a-InGaZnO$_4$ cooled at a rate of 3 × 10¹² K/s, Ga atom (bonded to 5 O; 2.66 Å from the defect) at interstitial H (charge +1; as a hydroxyl; nearest metals Ga at 2.3 Å, Ga at 2.7 Å, In at 2.8 Å, Zn at 2.9 Å and In at 3.0 Å) by HSE06 on r²SCAN geometries (remark: such values missed their lab check; a learned potential made the glass; includes a lasting rearrangement of the glass) => ⁷¹Ga C_Q 7.5 MHz